Computed values

| formula | space group | theory | result |
|---|---|---|---|
| rhombohedral Bi3 Mg1 O6 | #148 | r²SCAN+rVV10 | net magnetization 0.10 Bohr magnetons per atom |
| K2SnAs2S6 | P-3 | HSE06 with spin-orbit coupling where it matters, at 300 K | density of states effective mass of holes calculated with the HSE06 hybrid functional 6.76 m_e; HSE06 electron DOS mass 0.50 m_e |
| monoclinic Cd1 Cu2 S3 Se1 Si1 | #8 | DFT-r2SCAN | calculated energy band gap 1.25 eV |
| B1 HoS(1 0 0) surface | - | DFT-r2SCAN | surface energy γ 0.67 J/m2 |